{"compound": "Si(100)-(2×1), with one Cl on each dimer atom", "system": "surface Si atom (bonded to Cl and 2 Si, and to O of the adsorbate; 1.9 Å below the adsorbate-free surface's top heavy atom) beside reacted CF3COOH (inserted into a surface Si-Si bond), coverage 0.85 per nm²", "method": "r2SCAN ΔSCF on r2SCAN+rVV10 geometries", "remark": "other products may be lower", "Si 2p3/2 core ionization energy (relative to the vacuum level of the surface with no adsorbate, calibrated using one experimental peak) [eV]": 106.57, "Si 2p3/2 binding energy shift relative to the substrate peak [eV]": 1.65, "Si 2p3/2 initial-state shift vs. the substrate line [eV]": 1.08, "Si 2p3/2 core-level shift from the substrate line (final-state part only) [eV]": 0.57}